{"compound": "Zn₂GaAl₃O₈", "space_group": "R3̄m", "system": "+2.4% biaxial strain parallel to (0001)", "method": "r²SCAN+D4", "calculated bandgap [eV]": 4.01}
{"compound": "BaSr₂ZnSi₂O₈", "space_group": "P3̄m1", "system": "-2.25% biaxial strain in (112̄0), no Poisson relaxation", "method": "DFT-HSE06", "calculated bandgap [eV]": 6.69}
{"compound": "low cristobalite (silicon(IV) oxide)", "method": "DD-RSH-CAM", "calculated bandgap [eV]": 10.73, "expt.": "SiO2 (phase not stated): band gap 9.0 eV (indirect)"}
{"compound": "W₄S₇Se", "space_group": "Cm", "method": "HISS", "calculated bandgap [eV]": 1.57}
{"compound": "h-boron nitride", "space_group": "P6₃/mmc", "system": "uniaxial strain ε = +1.2% along [11̄00]", "method": "DFT-HSE06", "calculated bandgap [eV]": 5.40, "expt.": "unstrained BN (hexagonal, P63/mmc): band gap 6.4 eV (approximate)"}
{"compound": "TaNbPt₂S₆Se₂", "space_group": "Cm", "system": "-4.5% biaxial strain in (001), no Poisson relaxation", "method": "r²SCAN+D3(BJ)", "calculated bandgap [eV]": 0.00}
{"compound": "TaSi", "space_group": "Pnma", "system": "+0.5% uniaxial strain along [001]", "method": "DFT-HSE06", "calculated bandgap [eV]": 0.00}
{"compound": "InHCl", "space_group": "I4/mmm", "system": "under an applied pressure of 2 GPa", "method": "evGW@r²SCAN", "calculated bandgap [eV]": 4.66}
{"compound": "Ba2I3Br", "space_group": "P-4m2", "method": "HSE06+D3", "calculated bandgap [eV]": 4.61}
{"compound": "Mg₃Ca", "space_group": "Fm3̄m", "method": "optB88-vdW", "calculated bandgap [eV]": 0.00}
{"compound": "Pt₂GeSi", "space_group": "Pmn2₁", "system": "lattice fixed to that of Ni₂GeSi", "method": "DFT-HSE06", "calculated bandgap [eV]": 0.00}
{"compound": "SnSi₃O₈", "space_group": "Cmmm", "system": "lattice fixed to that of GeSi₃O₈", "method": "PBEsol0", "calculated bandgap [eV]": 7.41}
{"compound": "HfTi₂V₆Mn₃", "space_group": "Immm", "method": "DFT-HSE06", "calculated bandgap [eV]": 0.00}
{"compound": "Cu₂CdSnSeTe₃", "space_group": "Cm", "system": "uniaxial strain ε = -1.5% along [010]", "method": "AM05", "calculated bandgap [eV]": 0.00}
{"compound": "In2Al2SbAs3", "space_group": "P-4m2", "system": "-0.75% uniaxial strain along [001]", "method": "vdW-DF3-opt2", "remark": "doubtful: the gap is so narrow that the bands may be crossed or inverted", "calculated bandgap [eV]": 0.14}
{"compound": "Ti₅Mo", "space_group": "Cmmm", "method": "DFT-HSE06", "calculated bandgap [eV]": 0.00}